formula  space group  system  method  remark  top optical phonon [cm-1]
monoclinic BaPb2SrTe4  #10  -  PET-MAD-S 1.6 (machine-learned potential)  without LO-TO splitting  121
orthorhombic CsHgSe2Zn  #67  -  MACE-MPA-0 (machine-learned potential)  without LO-TO splitting  190
rhombohedral F6MoSr  #166  -  SevenNet-0 (machine-learned potential)  without LO-TO splitting  593
monoclinic SeTe2Zn3  #9  -  PET-MAD-S 1.6 (machine-learned potential)  without LO-TO splitting  207
monoclinic Mg2Nb2O7  #12  -  MACE-MPA-0 (machine-learned potential)  without LO-TO splitting  830
tetragonal Co2NiPd  #129  -  DFT (r2SCAN)  without LO-TO splitting  273
Mg3WO6  R3  -  MACE-MPA-0 (machine-learned potential)  without LO-TO splitting  777
tetragonal Mn5Sc4W  #123  -  DFT (r2SCAN)  doubtful; without LO-TO splitting  242
monoclinic CoO4TiV  #8  -  MACE-MPA-0 (machine-learned potential)  without LO-TO splitting  598
monoclinic C3H3IN2O3  #11  at 4.5 GPa  MACE-MPA-0+D3(BJ) (machine-learned potential)  without LO-TO splitting  3086
hexagonal Hg2U  #191  +3.6% biaxial strain in the (0001) plane  DFT-PBEsol  without LO-TO splitting  98
rhombohedral BaBi2HfO6  #146  -  DFT-PBEsol  without LO-TO splitting  598